Task: estimate the HSE06-D3(BJ)//r²SCAN+rVV10 result for the reaction Ru(tmm)(CO)3 → Ru(tmm)(CO)2* + CO (Ru(tmm)(CO)3 = tricarbonyl(trimethylenemethane)ruthenium) on amorphous HfO2 film surface with an areal OH density of 6.7/nm² (1.19 nm² periodic slab model) (remark: r2SCAN+rVV10 missed its lab check on barriers; one patch of a glass that a learned potential made).
Answer: activation barrier (from the adsorbed state) 1.78 eV and transition-state energy (relative to the separated reactants) 0.71 eV

Task: estimate the r²SCAN+rVV10//rev-vdW-DF2 result for Ru(acac)2(CO)2 adsorbed on Ru(0001) precovered with 7.5 H per nm² (1.59 nm² cell, acac: acetylacetonate) (remark: the same calculation in rev-vdW-DF2 missed its lab check on clean surfaces).
Answer: adsorption energy (negative if bound) -3.23 eV and change in adsorption energy from the clean surface (positive if weaker) 0.47 eV

Task: estimate the HSE06 result for interstitial Si in 4H-SiC (P63mc) (in its lowest form at each charge) (remark: not checked against measurements).
Answer: lowest principal value of the elastic dipole (positive if it expands the crystal) (charge 0) 9.1 eV, middle principal value of the elastic dipole (positive if it expands the crystal) (charge 0) 17.9 eV and highest principal value of the elastic dipole (positive if it expands the crystal) (charge 0) 38.4 eV

Q: What does rev-vdW-DF2 give for CH2NH* → CH2N* + H* on Rh(111)?
A: The N-H distance in the transition state (breaking bond) is 1.40 Å, the magnitude of the transition state's imaginary frequency (rigid slab) is 1132 cm-1, the net Bader charge on the adsorbate in the transition state is -0.32 e and the zero-point correction to the forward barrier is -0.16 eV.